First-principles data

At the mBEEF level, InLuI6 (C2) (remark: doubtful) shows a m_e* of 1.66 mₑ. At the r2SCAN level, Ga(Cu) in chalcopyrite CuBSe2 (I-42d) (substitution level 1/8) shows a total spin magnetic moment of the cell of 0.074 Bohr magnetons and a largest local magnetic moment (spin contribution) of 0.019 Bohr magnetons. At the PBEsol level, Co2ZrAs2(100) surface (P4/nmm) (t_film = 4.0 Å) shows a work function φ of 4.43 eV. At the HSE06 level, VOF(001) surface (P4_12_12) (t_film = 9.1 Å) shows a valence band maximum below the vacuum level of 5.29 eV. At the r2SCAN level, a (110)-oriented film of SnPtSc (ca. 9 Å thick, outermost platinum exchanged for palladium) shows a DOS within ~0.2 eV of E_F of 0.692 states/eV per atom. According to rMS-RPBEl, a neutral As interstitial in Sc3CAs (Cmcm) (30-atom cell) has a DOS within ~0.4 eV of E_F of 0.616 states/eV per atom. At the PBEsol level, CoMnCrSi (F-43m) (remark: doubtful) shows a net magnetic moment μ of 0.50 μ_B/atom. According to SevenNet-l3i5 (machine-learned potential), Mo2ZrHfSi2 (Pmn2_1) has a formation energy of -0.74 eV per atom.